First-principles data

Calculations on TaVP2O10 (P4mm) with optB88-vdW yield a ΔHf of -2.62 eV per atom.